Calculated properties

We ran PBEsol on a neutral Al vacancy (next to 2 As and 2 Sb) in Al3As2In3Sb4 in Cm (36-atom simulation cell, with respect to the elemental phases) (remark: doubtful: it relaxed to a cell whose proportions differ from the given one's by over 8%) and found that its energy of formation is 1.9 eV.
When a neutral Mg vacancy (6-fold site) in CuMg2O6Te in P1 (30-atom simulation cell, with respect to the elemental phases) is calculated with r2SCAN, the energy of formation is 8.4 eV.
When a neutral Pt vacancy in Fe2Pt in Pnma (supercell size: 24 atoms, chemical potential limit: Fe-rich) is calculated with HSE06 (remark: doubtful: it includes the strain energy of another functional's geometry), the energy of formation is 1.3 eV.
When a neutral Hf vacancy in C2Hf2N5Ti5 in C2/m (42-atom simulation cell, with respect to the elemental phases) is calculated with r2SCAN+SOC (remark: doubtful: it includes the strain energy of another functional's geometry), the energy of formation is 4.3 eV.
When a neutral Bi-on-Ag antisite (site 2 of 2) in Ag3BiTe4 in C2/m (24-atom cell, from the pure elements) is calculated with PBEsol, the energy of formation is -0.5 eV.
When a neutral H interstitial in AuF12Sb2 in P-1 (30-atom simulation cell, with respect to the elemental phases) is calculated with TM (remark: doubtful: it includes the strain energy of another functional's geometry), the energy of formation is -1.2 eV.
When a neutral N vacancy (site 1 of 4) in Ta3W3C2N4 in P3m1 (48-atom cell, from the pure elements) is calculated with PET-OMat-S (machine-learned potential), the energy of formation is 3.1 eV.
We ran r2SCAN+D3(BJ) on a neutral Cl vacancy (4-fold site) in Cs2AgCl7 in C2/m (30-atom cell, from the pure elements) (remark: doubtful: it includes the strain energy of another functional's geometry) and found that its energy of formation is 1.3 eV.